| compound | space group | theory | volume [Å^3/atom] |
|---|---|---|---|
| MgScSbO5 | P-1 | r2SCAN | 11.6 |
| YCo(BO3)2 | C2/c | r2SCAN+U | 9.5 |